Calculated properties

Sc2Ni2Sn intermetallic (P4/mbm), -1.5% uniaxial strain along [001] by DFT (LDA) → density of states within about 0.2 eV of the Fermi level 0.669 states/eV per atom
tantalum titanium carbide (TaTi4C5) (I4/mmm), +1.6% biaxial strain in the (100) plane, other dimensions held by DFT-r2SCAN → density of states within about 0.2 eV of the Fermi level 0.204 states/eV per atom